Computed values

Co5Al4Si (P4/mmm) | r2SCAN | reflectance at 450 nm: 40 % | reflectance at 550 nm: 44 % | reflectance at 633 nm: 44 % | reflectance at 650 nm: 44 %
orthorhombic MoV2Ge6 (#21) | r2SCAN | bulk modulus B_0: 146 GPa
orthorhombic InAsO4 (#62) | r2SCAN | band gap pressure coefficient: 51.7 meV/GPa | calculated hydrostatic deformation potential of the gap (dE_g/dlnV): -4.19 eV | modulus of hydrostatic compression: 81.1 GPa
orthorhombic Ga4Zn4Sr3 (#71) | r2SCAN | mean atoms-in-molecules (AIM) basin volume for Sr: 19.9 Å^3 | mean atoms-in-molecules (AIM) basin volume for Zn: 21.8 Å^3 | mean atoms-in-molecules (AIM) basin volume for Ga: 26.0 Å^3
Pd6ZnSb (P4/mmm) | r2SCAN | magnitude of e²qQ/h at the Sb site: 10.7 MHz | highest nuclear quadrupole resonance frequency of antimony: 3.22 MHz
Cu15Si4-type Li15Ge4 | r2SCAN | bare intraband plasma frequency ħω_p: 1.69 eV | lowest plasmon energy: 12.21 eV | total solar absorptance of an opaque surface: 58 % | daylight transmittance of a 10 nm film: 32 % | mean ε2 over 800–2500 nm (interband only, no Drude term): 13
Sc4Pd3Ga (R-3m) | r2SCAN | volume per atom: 18.1 Å³/atom
Sr3Rh3Ga8 (Immm) | r2SCAN | ratio of absorption cross-section to particle volume for a small sphere suspended in water at wavelengths of 400 to 700 nm: 18 μm²/μm³ | ratio of absorption cross-section to particle volume for a small sphere suspended in water at wavelengths of 700 to 1350 nm: 5.7 μm²/μm³
BaY5Ag6 (Cmmm) | r2SCAN | absorptive part of the interband relative permittivity at 0.5 eV: 74 | absorptive part of the interband relative permittivity at 0.75 eV: 44 | absorptive part of the interband relative permittivity at 1 eV: 26 | absorptive part of the interband relative permittivity at 1.25 eV: 13 | absorptive part of the interband relative permittivity at 1.5 eV: 6.9 | absorptive part of the interband relative permittivity at 2 eV: 6.5
orthorhombic RhCrZnO4 (#74) | HSE06 | calculated minimum direct energy gap: 3.02 eV
rhombohedral Sn3Rh4Y (#166) | r2SCAN | density of states at the Fermi level: 0.43 per eV per atom
orthorhombic CuRb3Cl5 (#72) | HSE06 | largest unsigned sphere-projected magnetic moment among copper sites: 0.69 μB
Rb2CaUTe4 (P2/m) | r2SCAN+rVV10 | E_form: -1.40 eV/atom
trigonal SnNpKCl6 (#163) | r2SCAN+rVV10 | magnetization: 0.16 T
RbAg2IBr2 (P21/m) | r2SCAN+rVV10 | calculated electronic band gap: 2.35 eV
tetragonal PtPd9Y2 (#123) | r2SCAN | mean atoms-in-molecules (AIM) basin volume for Y: 13.0 Å^3 | mean atoms-in-molecules (AIM) basin volume for Pd: 17.1 Å^3 | mean atoms-in-molecules (AIM) basin volume for Pt: 17.6 Å^3